{"formula": "a (111) superlattice of perovskite SrTiO3 and BaZrO3", "case": "1 and 1 cation planes in turn, stress-free", "xc": "r2SCAN+rVV10", "remark": "not checked against measurements", "relative energy ΔE referenced to 0.5 perovskite SrTiO3 and 0.5 perovskite BaZrO3 [meV per formula unit]": 149.6}